Simulation summary

Compound, Symmetry, Case, Theory, Remark, Result
"imidazole adsorbed on hydroxylated monoclinic ZrO2(-111), with 4.5 bridging OH per nm²", -, "adsorbed without dissociation, 0.75/nm²", r²SCAN+rVV10, -, "Q_Bader(adsorbate), net 0.05 e; adsorbate-induced shift of the vacuum level -1.00 eV"
amorphous In-Ga-Zn-O (In:Ga:Zn = 2:1:1), -, "O atom (bonded to 2 In and 1 Ga; to 2 In and 1 Zn without the defect; 2.33 Å from the defect) at an O vacancy (charge +2; the missing O was bonded to 1 In and 2 Ga; nearest metals In at 2.1 Å, Ga at 2.6 Å, Ga at 2.7 Å, Zn at 3.2 Å and In at 3.3 Å)", DFT-r2SCAN, "not checked against measurements; a learned potential made the glass; without the cell's charged background, about 0.2 eV higher per unit of positive charge; with the core hole its sign may differ", initial-state O 1s core-level binding energy shift relative to the O average in the defect-free film 0.91 eV; initial-state oxygen 1s core-electron binding energy minus that of the same atom without the defect 0.94 eV
Ga₂O₃ (amorphous), -, "Ga atom (with a share of the trapped electrons; neighbours O at 1.92, 1.94 and 1.97 Å; nearest metal Ga at 2.87 Å; 1.43 Å from the defect) at an O vacancy (charge 0; the missing O was bonded to 4 Ga; nearest metals Ga at 1.4 Å, Ga at 2.0 Å, Ga at 2.1 Å, Ga at 2.2 Å and Ga at 3.4 Å)", DFT-r2SCAN, a learned potential made the glass, increase in s-electron count within the atomic sphere relative to the same atom without the defect 0.17
the reaction RhO(MeCp)* → RhO* + (MeCp)* on Rh(211), -, -, optB88-vdW//rev-vdW-DF2, the same calculation in rev-vdW-DF2 missed its lab check, reaction barrier measured from the adsorbed reactant 0.91 eV
"Pca2₁ ZrO₂ with 3.12% Sr on cation sites, compensated by vacancies on 1.56% of O sites", -, "ε_biax = -1%, (111) film, one Zr₃₁SrO₆₃ SQS, monodomain, axes: 1 long, 3 along P (P = 0 in fluorite)", r²SCAN+rVV10, -, clamped-ion piezoelectric coefficient e33 0.61 C/m2; e33^int -2.49 C/m2; elastic constant C33 without internal-strain relaxation 420 GPa
gas-phase dissociation IrCp(PMe3)⁻ → Ir(PMe3) + Cp⁻, -, -, ωB97M-V//ωB97X-D3(BJ), not checked against measurements, energy change on dissociation at 0 K 2.09 eV
isolated neutral P–Nb atom pair, -, "lowest state found, referenced to the free atoms", scalar-relativistic CCSD(T), not checked against measurements, E_int at R = 1.3 Å 27.68 eV; E_int at R = 1.4 Å 16.84 eV; E_int at R = 1.5 Å 9.192 eV; E_int at R = 1.6 Å 3.985 eV; E_int at R = 1.8 Å -1.699 eV; E_int at R = 2 Å -3.640 eV
amorphous HfF4, -, "reaction Hf* + 4 F* + 4 CH4(g) → Hf vacancy + Hf(CH3)4(g) + 4 HF(g) at a top Hf atom (originally bonded to 6 F), 1.39 nm² cell", rev-vdW-DF2//r²SCAN+rVV10, r2SCAN+rVV10 missed its lab check on which materials etch; one site of one small amorphous model, overall energy of reaction per atom etched 11.85 eV
a-HfO₂ (6.7 OH/nm²), -, "reaction O-H* + Hf(MeCp)2Me(OMe) → O-Hf(MeCp)2Me* + MeOH (Hf(MeCp)2Me(OMe) = methoxo(methyl)bis(methylcyclopentadienyl)hafnium) at a full inhibitor layer of bis(dimethylamino)dimethylsilane (bound by SiMe2(NMe2)2 + H* → SiC4H12N* + C2H7N; 1.7 per nm²), surface cell area 1.19 nm², p = 10 Pa", transition-state theory on ωB97M-V//r²SCAN+rVV10, "not checked against measurements; a product has no bond to the surface, and might desorb; a surface atom is drawn up, over an unknown barrier; one patch of a glass that a learned potential made; with estimated vibrations", "Ea,des of the gaseous product at 250 °C (Arrhenius) 0.98 eV; log10(k_des/s⁻¹) of the gaseous product at 250 °C 6.3"
reaction GeH(OH)₃(g) + e⁻ → Ge(OH)₃⁺(g) + H(g) + 2e⁻, -, -, ωB97M-V//ωB97X-D3(BJ), not checked against measurements, "Eth (thermochemical, 0 K) 11.16 eV"
gas-phase reaction RuH2(PF3)4 → RuH2(PF3)3 + PF3, -, -, PBE0-D3(BJ), the same calculation in ωB97M-V missed its lab check, "heat of reaction, ΔH, at 298 K 189.7 kJ mol⁻¹; entropy of reaction at 298 K and 1 bar 176 J/(mol K)"
"Si0.5Ge0.5(100)-(2×1), with one H on each dimer atom, after adsorbing 2.4 HF per nm²", -, 1.23 nm² cell, r²SCAN+rVV10, "a rebuilt layer, which a real surface needn't reach; from a provisional projection; one random arrangement of the alloy", "F-Si ICOHP (avg.), added F attached to 1 Si -8.67 eV; mean fluorine–silicon bond order (ICOBI) for added fluorine bound to 1 Si 0.68"
the reaction AlH2Cl* → AlHCl* + H* on Al-terminated Al3Ti(110), -, -, rev-vdW-DF2, -, "Al-H separation at the saddle point for the dissociating bond 2.69 Å; abs(ν_imag) at the TS, rigid slab 485 cm-1; Q_ads^TS (Bader, net) -1.39 e; ZPE correction to Ea,fwd -0.08 eV"
a-GaZnO (Ga:Zn = 5:1), -, "O atom (bonded to 1 Ga and 2 Zn; 2.83 Å from the defect) at an O vacancy holding one H (charge +1; as H on metal; the missing O was bonded to 3 Ga; nearest metals Ga at 1.7 Å, Ga at 1.8 Å, Ga at 2.2 Å, Ga at 3.5 Å and Ga at 3.5 Å)", DFT-r2SCAN, "not checked against measurements; a learned potential made the glass; without the cell's charged background, about 0.2 eV higher per unit of positive charge; with the core hole its sign may differ", initial-state O 1s core-level binding energy shift relative to the O average in the defect-free film -0.66 eV; initial-state oxygen 1s core-electron binding energy minus that of the same atom without the defect 0.23 eV
*CHCHCHCHCHO → *CHCHCCHCHO + *H over Ru(0001), -, -, RPBE//rev-vdW-DF2, -, reaction barrier measured from the adsorbed reactant 0.35 eV
hydroxylated w-ZnO(0001) with a bridging OH density of 5.6 nm⁻², -, "band of the O-H stretch of OH bonded to Mo and Zn (one mode per cell) at the reacting site after the step O-H* + MoO2Cl2 → O-MoO2Cl* + HCl, supercell cross-section 1.1 nm²", DFT-PBEsol, not checked against measurements; the slab has an unscreened polarization field; the product may have lower forms, IR intensity per cell with the field normal to the surface 0.2 km/mol
CH₃-functionalized a-SiO₂ with 4.1 Si-CH₃ sites per nm², -, "Si atom (in a molecule with no bond to the surface; bonded to 4 O) of intact adsorbed Si(OEt)4, areal coverage of 0.69 per square nanometer", r²SCAN ΔSCF on r²SCAN+rVV10 geometries, "its lab check passed, but had no case like this; one small patch, and a learned potential made the glass", Si 2p3/2 XPS binding energy referred to the vacuum level of the surface before adsorption and calibrated to a single measured peak 106.88 eV; ΔBE(Si 2p3/2) vs. the substrate peak -1.21 eV; initial-state contribution to the Si 2p3/2 core-level shift relative to the substrate peak -1.27 eV; final-state term of ΔEB(Si 2p3/2) relative to the substrate peak 0.06 eV
amorphous InGaZnO4 of low density (5.53 g/cm³), -, "Zn atom (bonded to 4 O at 1.85 to 2.12 Å), defect-free, quenched sample 4", DFT-r2SCAN, such values missed their lab check; a learned potential made the glass, QCC C_Q for Zn-67 29.4 MHz; η (EFG) 0.69
gas-phase dissociative electron attachment e⁻ + Sn(O)Me → SnMe⁻ + O, -, -, PBE0-D3(BJ)//ωB97X-D3(BJ), not checked against measurements, "Eth (thermochemical, 0 K) 2.71 eV"
gas-phase reaction Ru(CH2CHCHCH2)(CO)3 → Ru(CH2CHCHCH2)(CO)2 + CO, -, -, a collision-limit estimate on ωB97M(2)//PBE0-D3(BJ) with Lindemann falloff, not checked against measurements, upper-limit log10 k (k in s⁻¹) at 300 °C with 100 Pa of N₂ as bath gas 2.5
β-Si₃N₄(0001) terminated with 6.0 NH₂ and 6.0 NH groups per nm², -, "reaction N-H* + N-Hf(NMe2)3* → (N)2Hf(NMe2)2* + HNMe2 (later ligand exchange; following N-H* + Hf(NMe2)4 → N-Hf(NMe2)3* + HNMe2; the grafted Hf is bonded to one NH and one NH2 of the surface), periodic surface cell, 1.50 nm²", HSE06-D3(BJ)//r²SCAN+rVV10, r2SCAN+rVV10 missed its lab check on barriers, "activation energy Ea 0.69 eV; reverse activation energy from the adsorbed products 0.68 eV; Ea,overall incl. desorption (largest energy increase from any state to a later one) 0.73 eV"
zinc blende Al₀.₆₇Sc₀.₃₃N doped with 2.08% B on the cation sites, -, "zero pressure, one Al₃₁Sc₁₆BN₄₈ SQS", r²SCAN+rVV10, -, ECN of Al 4.0; mean bond length at Al sites 1.909 Å; ECN of Sc 4.0; mean bond length at Sc sites 2.072 Å; ECN of B 3.9; mean bond length at B sites 1.670 Å
amorphous In-Zn oxide (In:Zn = 1:1), -, "O atom (bonded to 3 In and 2 Zn at 1.98 to 2.57 Å), defect-free, quenched sample 3", LAK on r²SCAN geometries, such values missed their lab check; a learned potential made the glass, ¹⁷O quadrupolar coupling constant C_Q -3.00 MHz
the aqueous cleavage of the Si-O bond of Si(OH)3-OSi(OH)3 (a cluster model of SiO2) by water (helped by H3PO4), -, "3 further explicit waters, etchant at 1 mol/L, associative path", r²SCAN-D4/SMD//B3LYP-D4, this method missed its lab check; a structure keeps a stray imaginary mode, "Gibbs free energy change from the separated reactants to the second intermediate, an adduct, at 25 °C 71.4 kJ mol⁻¹"
KAu₄Sn₆, "Fddd, No. 70", "r²SCAN geometry, a < b < c setting", PBEsol + Boltzmann transport with a constant mean free path, not checked against measurements, "transverse orbital magnetoresistance Δρ/ρ at Bλ = 100 T nm (averaged over three axes) 7.4 %; transverse orbital magnetoresistance Δρ/ρ at Bλ = 1000 T nm (averaged over three axes) 130 %; orbital magnetoresistance with field parallel to current (average of three axes, B times mean free path = 100 T nm) 4.1 %; orbital magnetoresistance with field parallel to current (average of three axes, B times mean free path = 1000 T nm) 42 %"
Mo(CO)₆ adsorbed on the Si-terminated (112) surface of tetragonal MoSi₂ precovered with Si at 15.7 nm⁻², -, cell cross-section 1.65 nm^2, rev-vdW-DF2, the surface itself rearranges; the layer rearranges into a lower form than its reference; the search may have missed a lower arrangement of the layer; the layer is metastable, adsorbate net charge from Bader charge analysis -0.07 e; work-function difference between the surface with and without the adsorbate 0.06 eV; top harmonic vibrational frequency of the adsorbed species 2096 cm-1
wurtzite gallium nitride, -, "P–F complex (P_{N}–Fᵢ), charge 0, spin 1/2, about Cs symmetry, nucleus: Ga with 4 N at 1.96 to 1.98 Å, 3.18 Å from the atom with the most spin", DFT-HSE06, "this charge is never the stable one; rough, as it's sensitive to the k-mesh; the isotropic part lacks core polarization", A_iso(⁶⁹Ga) -7.75 MHz; Ga-69 dipolar hyperfine constant A_dip (A∥ = A_iso + 2A_dip) 0.44 MHz
the reaction Ti(CH3CH(CH3)O)4* → Ti(CH3CH(CH3)O)3* + CH3CH(CH3)O* on N/Ti-terminated TiN(100), -, -, RPBE//rev-vdW-DF2, this method puts whole depositions too far uphill, "reaction energy relative to isolated adsorbed species, without coadsorbate interactions 0.16 eV"
organosilicate glass (SiCOH) with one methyl group to each Si (modelled as Si22C22O33H66), -, "one Xe atom, at one cell's bottleneck, centred 0.87 Å from the nearest atom of the undisturbed glass, closest contact Xe to H 2.90 Å", r²SCAN on r²SCAN+rVV10 geometries, not checked against measurements; the glass is a bond-switching model; a lower path may be missing, "activation energy of permeability (peak of the lowest-barrier path across the glass, gas-phase reference) 0.81 eV; diffusion energy barrier ΔE_diff (top of the easiest pathway through the glass, with the lowest-energy site as zero) 0.80 eV"
Ga-on-Al substitutional defect near the amorphous Al₂O₃/amorphous InGaZnO₄ heterointerface, -, "0.5 Å into the amorphous Al2O3 from interface 1, at a site bonded to 4 O, Fermi level at the VBM of amorphous InGaZnO4, against α-Ga and fcc Al", HISS, one site in one model; a hybrid's energy for a metal is a doubtful reference; not checked against measurements, "formation energy, charge state 0 3.25 eV"
bcc W(110) / D022 Al3Ti(112) junction, -, "bottom layer first, 12 lower to 3 upper surface cells, strain at most 1.1%, close-packed rows parallel", DFT-PBEsol, the same calculation in r2SCAN missed its lab check; an idealized interface, work of adhesion of Al₃Ti on W 4.57 J/m2
(011̄2)-oriented InF₃ surface, -, "reaction In* + 3 F* + 3 SiCl4(g) → In vacancy + InCl3(g) + 3 SiFCl3(g) at a top In atom (originally bonded to 6 F), 1.17 nm^2 surface supercell", RPBE//r²SCAN+rVV10, r2SCAN+rVV10 missed its lab check on which materials etch, overall energy of reaction per atom etched 0.27 eV